Calculated properties

## Ni6GeB2 (space group Immm)
DFT-r2SCAN results
bulk modulus: 227 GPa

## cubic Ba₂TiSnO₆ (space group Fm3̄m)
DFT-r2SCAN results
bulk modulus: 169 GPa

## tetragonal NaSr₄GeSe₄ (space group P4̄)
DFT-r2SCAN results
bulk modulus: 36 GPa

## ZnNiP2S6 (space group P2/m)
r2SCAN+rVV10 results
bulk modulus: 38 GPa